Simulation summary

## β-Si3N4 in P63/m, interstitial Au, net spin 1 μB at charge 0 and 0 μB at charge -1
r2SCAN meta-GGA results
remark: such energies were too low in their lab check
Eem for electron capture at q = 0 (vertical, if radiative): 1.44 eV
vertical absorption energy for exciting an electron from the defect at charge -1 to the conduction band: 3.09 eV
vertical transition energy for radiative hole capture, initial charge state -1: 1.89 eV
vertical hole photoionization energy of the defect in charge state 0: 3.55 eV

## m-HfO2, Cd_Hf defect, net spin 2 μB at charge +2 and 1 μB at charge +1
HSE06 hybrid DFT results
remark: the same atoms are lower as another defect; such energies were too low in their lab check
Eem for electron capture at q = +2 (vertical, if radiative): 4.38 eV

## 4H-SiC in P6_3mc, (O_C + Vac_Si) complex, on the hexagonal site of C and the quasi-cubic site of Si, net spin 1 μB at charge -1 and 0 μB at charge -2
HISS results
remark: such values missed their lab check
Eem for electron capture at q = -1 (vertical, if radiative): 0.51 eV
vertical absorption energy for exciting an electron from the defect at charge -2 to the conduction band: 1.44 eV
vertical transition energy for radiative hole capture, initial charge state -2: 2.24 eV
vertical hole photoionization energy of the defect in charge state -1: 3.17 eV

## diamond cubic Si, (Bi_Si + Vac_Si) complex, net spin 1 μB at charge 0 and 2 μB at charge -1
HSE06 hybrid DFT results
remark: the spin is unsure; may be a broken-symmetry spin state; such energies were too low in their lab check
Eem for electron capture at q = 0 (vertical, if radiative): 0.28 eV
vertical absorption energy for exciting an electron from the defect at charge -1 to the conduction band: 0.49 eV
vertical transition energy for radiative hole capture, initial charge state -1: 0.65 eV
vertical hole photoionization energy of the defect in charge state 0: 0.85 eV

## monoclinic ZrO2 in P21/c, Ru on Zr's site, net spin 1 μB at charge -3 and 0 μB at charge -4, in a metastable form at charge -3
r2SCAN meta-GGA results
remark: one charge is never the lowest (negative U); a lower electronic state was found; the host also self-traps holes; such energies were too low in their lab check
vertical transition energy for radiative hole capture, initial charge state -4: 2.26 eV

## alpha-quartz SiO2, Pt_i defect, net spin 0 μB at charge +2 and 1 μB at charge +1
DD-r²SCAN results
remark: a lower electronic state was found; such values missed their lab check
Eem for electron capture at q = +2 (vertical, if radiative): 5.21 eV
vertical absorption energy for exciting an electron from the defect at charge +1 to the conduction band: 8.75 eV
vertical transition energy for radiative hole capture, initial charge state +1: 1.84 eV
vertical hole photoionization energy of the defect in charge state +2: 5.37 eV

## diamond-cubic Ge, Ag_Ge defect, net spin 0 μB at charge +1 and 1 μB at charge 0
HISS results
remark: the spin is unsure; a lower electronic state was found; such values missed their lab check
Eem for electron capture at q = +1 (vertical, if radiative): 0.90 eV
vertical absorption energy for exciting an electron from the defect at charge 0 to the conduction band: 1.06 eV
vertical hole photoionization energy of the defect in charge state +1: 0.17 eV

## beta-Ga2O3 in C2/m, As on O's site, on the O site with 3 Ga neighbours at a mean 1.91 Å, net spin 1 μB at charge 0 and 0 μB at charge -1
HISS results
remark: one charge is never the lowest (negative U); such values missed their lab check
Eem for electron capture at q = 0 (vertical, if radiative): 0.58 eV
vertical absorption energy for exciting an electron from the defect at charge -1 to the conduction band: 2.95 eV